DFT results

| compound | case | functional | remark | stable charge state at the VBM of amorphous In2O3 [e] | charge state of lowest formation energy at the conduction band minimum of amorphous In2O3 [e] |
|---|---|---|---|---|---|
| interstitial O near the interface of amorphous HfO2 on amorphous In2O3 | 0.3 Å into the amorphous HfO2 from interface 2, bonded to 1 Hf + 2 O at charge +2, bonded to 3 Hf at charge -2 | HISS | one site in one model; shallow levels aren't counted; includes a wider rearrangement of the stack; its depth differs with its charge | 2 | -2 |